Computed values

According to HSE06 ΔSCF on r2SCAN+rVV10 geometries, a C atom (in C4H8O; bonded to 3 H and C) of reacted butanal (turned into C5H11O (with CH3 from the slab, on Si)) on α-cristobalite SiO2(101) with 2.4 OSiMe3 and 2.4 OH per nm² (coverage 0.61 per nm²) (remark: its lab check passed, but had no case like this; one of several forms of this termination; other products may be lower) has a C 1s BE (vs. E_vac of the adsorbate-free surface, one-point calibration to experiment) of 289.86 eV.